Simulation summary

gallium-doped cubic ZnS (space group F-43m), 3.12% Zn-site substitution, 8.0×10²⁰ cm⁻³ (neutral dopants in a periodic supercell, undoped r2SCAN lattice parameters, without SOC) was studied in r²SCAN (remark: not checked against measurements; its carriers are neither clearly free nor bound), where its dopant-induced VB edge shift (host-core reference) equals -0.015 eV, its Bloch character retained by the valence band edge equals 99 %, its atom-projected weight of Ga at the valence band edge EV equals 0.2 % and its VBM spin splitting (minority − majority) equals 0.013 eV.

Within TASK on r2SCAN geometries, GaAs (F-43m) with Zr on 3.12% of the Ga sites (6.9×10²⁰ cm⁻³) (periodic array of neutral dopants, at the undoped r2SCAN lattice, no spin-orbit coupling) (remark: not checked against measurements) is found to have a dopant-induced VB edge shift (host-core reference) of -0.101 eV, a Bloch character retained by the valence band edge of 95 %, an atom-projected weight of Zr at the valence band edge EV of 2.6 %, a VBM spin splitting (minority − majority) of 0.018 eV, a dopant-induced CB edge shift (host-core reference) of 0.027 eV and a conduction-band-edge spectral weight after doping of 89 %.

S-substituted BP (F-43m, P-site dopant fraction 6.25%, dopant concentration 2.7×10²¹ cm⁻³) (neutral dopants in a periodic supercell, undoped r2SCAN lattice parameters, without SOC) was studied in HSE06 on r2SCAN geometries (remark: not checked against measurements), where its dopant-induced VB edge shift (host-core reference) equals -0.155 eV, its Bloch character retained by the valence band edge equals 98 %, its atom-projected weight of S at the valence band edge EV equals 2.3 %, its dopant-induced CB edge shift (host-core reference) equals -0.188 eV, its conduction-band-edge spectral weight after doping equals 97 % and its S contribution to the conduction band minimum equals 6.2 %.

Within r²SCAN, anatase TiO2 (I41/amd) doped with F on 3.12% of the O sites (1.8×10²¹ cm⁻³) (neutral dopants in a periodic supercell, undoped r2SCAN lattice parameters, without SOC) (remark: not checked against measurements) is found to have a dopant-induced VB edge shift (host-core reference) of -0.095 eV, a Bloch character retained by the valence band edge of 95 %, an atom-projected weight of F at the valence band edge EV of 0.1 %, a dopant-induced CB edge shift (host-core reference) of 0.043 eV, a conduction-band-edge spectral weight after doping of 98 % and a F contribution to the conduction band minimum of 0.0 %.